Computed values

Ba$_2$SeI$_2$ (Pnma); r²SCAN; formation energy: -2.19 eV/atom